Calculations on orthorhombic scandium bismuth oxide ScBiO4 (space group Cmmm) with SCAN yield an onset of strong absorption (10 per μm) of 2.503 eV, a reflectance at 589 nm of 19.21 %, a refractive index at 589 nm of 2.513, an extinction coefficient at 589 nm of 0.320, a refractive index at 193 nm of 2.663 and an extinction coefficient at 193 nm of 1.442.